First-principles data

Formula & Symmetry & Case & Theory & Result \\
\hline
Pr2ZnAl & #123 & - & DFT (r2SCAN) & density 5.96 g cm⁻³; energy above the convex hull of competing phases 36 meV/atom; Fermi-level density of states 0.93 per eV per atom \\
SiTeS & #24 & - & r2SCAN+rVV10 & net magnetic moment μ 0.00 Bohr magnetons per atom \\
Sr7RhRu8F48 & P1 & - & DFT (r2SCAN) & density 4.75 g cm⁻³; energy above the convex hull of competing phases 25 meV/atom; E_coh 4.45 eV/atom \\
Hf2AlSi2 & P4/mbm & (201) surface & DFT (r2SCAN) & work function φ 4.30 eV \\